First-principles data

[DFT (PBE)] Li2YB2C [I4/mmm, #139], in the YNi2B2C lattice: mean distance to the closest neighbouring atom = 1.832 Å, average distance from the Li site to its 4 nearest neighbors = 2.141 Å
[DFT (PBEsol)] Sn4Ni3Pd [Pm, #6], +3% equibiaxial strain in (100), other strain components zero: mean distance to the closest neighbouring atom = 2.586 Å, shortest Sn–neighbor distance in the first coordination shell = 2.531 Å, maximum first-shell bond length around tin = 2.829 Å
[DFT (PBEsol)] 4H-SiC [P63mc, #186], +1.6% equibiaxial strain in (11-20), other strain components zero: mean distance to the closest neighbouring atom = 1.903 Å, shortest Si–neighbor distance in the first coordination shell = 1.902 Å, maximum first-shell bond length around silicon = 1.925 Å
[DFT (PBEsol)] A-type La2O3, +3% equibiaxial strain in (0001), other strain components zero: mean distance to the closest neighbouring atom = 2.477 Å, shortest La–neighbor distance in the first coordination shell = 2.406 Å, maximum first-shell bond length around lanthanum = 2.763 Å
[DFT (PBEsol)] NbS2, 2D sheet: mean distance to the closest neighbouring atom = 2.460 Å, distance between the outermost atomic planes = 3.113 Å, a-axis lattice constant = 3.300 Å, average distance from the Nb site to its 6 nearest neighbors = 2.460 Å
[DFT (PBE)] Cd3HgS4 [Cm, #8], in the HgZn3S4 lattice: mean distance to the closest neighbouring atom = 2.420 Å, average distance from the Cd site to its 4 nearest neighbors = 2.459 Å
[DFT (PBE)] Ga4Te2SeS, sheet: mean distance to the closest neighbouring atom = 2.510 Å, distance between the outermost atomic planes = 4.945 Å, a-axis lattice constant = 3.943 Å, unit-cell parameter b = 6.822 Å, average distance from the Ga site to its 4 nearest neighbors = 2.547 Å
[DFT (PBE)] Ti8Si7Ge [P2/m, #10], uniaxially strained by +2.4% along [100], zero transverse strain: mean distance to the closest neighbouring atom = 2.632 Å, shortest Si–neighbor distance in the first coordination shell = 2.612 Å, maximum first-shell bond length around silicon = 2.960 Å
[DFT (PBEsol)] AlInMgO4 [R3m, #160], +1.6% equibiaxial strain in (0001), other strain components zero: mean distance to the closest neighbouring atom = 1.960 Å, shortest Al–neighbor distance in the first coordination shell = 1.862 Å, maximum first-shell bond length around aluminum = 1.927 Å
[r2SCAN meta-GGA] SnGeInSb3Te8 [Pm], on the lattice of SnGeBiSb3Te8: mean distance to the closest neighbouring atom = 2.959 Å, average distance from the In site to its 6 nearest neighbors = 3.083 Å
[r2SCAN meta-GGA] C11b MoGe2, shear strain of +1.2% between the [100] and [001] directions: mean distance to the closest neighbouring atom = 2.663 Å, shortest Mo–neighbor distance in the first coordination shell = 2.687 Å, maximum first-shell bond length around molybdenum = 2.772 Å
[DFT (PBEsol)] AlGaPSb [Pmm2, #25], in the GaAlAsSb lattice: mean distance to the closest neighbouring atom = 2.511 Å, average distance from the P site to its 4 nearest neighbors = 2.470 Å
[rev-vdW-DF2] Sn2Ge2SeTe3 [Pm, #6], uniaxially strained by -2.25% along [100], zero transverse strain: mean distance to the closest neighbouring atom = 2.754 Å, shortest Se–neighbor distance in the first coordination shell = 2.532 Å, maximum first-shell bond length around selenium = 2.836 Å
[DFT (PBE)] BiInPt6 [P4/mmm, #123], uniaxially strained by +1.5% along [001], zero transverse strain: mean distance to the closest neighbouring atom = 2.879 Å, shortest Bi–neighbor distance in the first coordination shell = 2.901 Å, maximum first-shell bond length around bismuth = 2.982 Å
[DFT (PBE)] NbSeS, 2D sheet: mean distance to the closest neighbouring atom = 2.526 Å, distance between the outermost atomic planes = 3.232 Å, a-axis lattice constant = 3.413 Å, average distance from the Nb site to its 6 nearest neighbors = 2.550 Å
[DFT (PBEsol)] Fe2CoNi5 [Pmmm], -2.4% biaxial strain in the (100) plane, other dimensions held: mean distance to the closest neighbouring atom = 2.409 Å, shortest Fe–neighbor distance in the first coordination shell = 2.402 Å, maximum first-shell bond length around iron = 2.443 Å
[DFT (PBE)] PdTa2S4Se2, sheet, +0.5% biaxial strain in its plane: mean distance to the closest neighbouring atom = 2.456 Å, distance between the outermost atomic planes = 3.632 Å, shortest Ta–neighbor distance in the first coordination shell = 2.491 Å, maximum first-shell bond length around tantalum = 2.766 Å
[DFT (PBE)] WSnAl2O8 [Cm, #8], shear strain of +1.12% between the [100] and [010] directions: mean distance to the closest neighbouring atom = 1.853 Å, shortest O–neighbor distance in the first coordination shell = 1.720 Å, maximum first-shell bond length around oxygen = 2.149 Å
[DFT-LDA] corundum V2O3 [R-3c, #167], in the Cr2O3 lattice: mean distance to the closest neighbouring atom = 1.903 Å, average distance from the V site to its 6 nearest neighbors = 1.948 Å
[DFT (PBEsol)] Zr3BaO6 [P4/mmm, #123], in the BaTi3O6 lattice: mean distance to the closest neighbouring atom = 2.078 Å, average distance from the Zr site to the atoms in its nearest-neighbour shell = 2.278 Å
[DFT (PBE)] WTa3C4 [C2/m, #12], +3% equibiaxial strain in (001), other strain components zero: mean distance to the closest neighbouring atom = 2.229 Å, shortest C–neighbor distance in the first coordination shell = 2.221 Å, maximum first-shell bond length around carbon = 2.306 Å
[DFT (PBEsol)] GaSc2Y3N6 [P3m1, #156], in the Y3Sc2InN6 lattice: mean distance to the closest neighbouring atom = 2.331 Å, average distance from the Ga site to its 6 nearest neighbors = 2.262 Å
[DFT (PBE)] YGe [Cmcm, #63], in the ScGe lattice: mean distance to the closest neighbouring atom = 2.670 Å, average distance from the Y site to its 7 nearest neighbors = 2.877 Å
[DFT (PBE)] tetragonal TiPbO3, +2% equibiaxial strain in (110), other strain components zero: mean distance to the closest neighbouring atom = 1.994 Å, shortest O–neighbor distance in the first coordination shell = 1.731 Å, maximum first-shell bond length around oxygen = 2.011 Å
[DFT (PBE)] Cu3CSe [Pmmm, #47], uniaxially strained by +1.5% along [100], zero transverse strain: mean distance to the closest neighbouring atom = 2.100 Å, shortest Cu–neighbor distance in the first coordination shell = 1.916 Å, maximum first-shell bond length around copper = 2.006 Å
[DFT (PBE)] Pt3CoHf2Si4 [P-4m2, #115], +4.5% equibiaxial strain in (001), other strain components zero: mean distance to the closest neighbouring atom = 2.533 Å, shortest Hf–neighbor distance in the first coordination shell = 3.077 Å, maximum first-shell bond length around hafnium = 3.364 Å
[DFT (PBE)] ZrTaC [P3m1, #156], in the TaNbC lattice: mean distance to the closest neighbouring atom = 2.196 Å, average distance from the Zr site to its 3 nearest neighbors = 2.244 Å
[DFT (PBE)] GeBi2Se2Te2, 2D sheet: mean distance to the closest neighbouring atom = 2.931 Å, distance between the outermost atomic planes = 11.04 Å, a-axis lattice constant = 4.218 Å, average distance from the Bi site to its 6 nearest neighbors = 3.110 Å
[rev-vdW-DF2] Ti4SeTe7 [P3m1, #156], in the Mo4SeTe7 lattice: mean distance to the closest neighbouring atom = 2.719 Å, average distance from the Ti site to its 6 nearest neighbors = 2.730 Å
[DFT (PBE)] BaMg2Bi2 [P-3m1], +3% biaxial strain in the (0001) plane, other dimensions held: mean distance to the closest neighbouring atom = 3.127 Å, shortest Ba–neighbor distance in the first coordination shell = 3.664 Å, maximum first-shell bond length around barium = 3.664 Å
[DFT (PBE)] ZnMg5O6 [C2/m, #12], -3% equibiaxial strain in (001), other strain components zero: mean distance to the closest neighbouring atom = 2.065 Å, shortest Mg–neighbor distance in the first coordination shell = 2.059 Å, maximum first-shell bond length around magnesium = 2.099 Å
[DFT (PBEsol)] SnSi3 [P-4m2, #115], in the GeSi3 lattice: mean distance to the closest neighbouring atom = 2.341 Å, average distance from the Sn site to its 4 nearest neighbors = 2.467 Å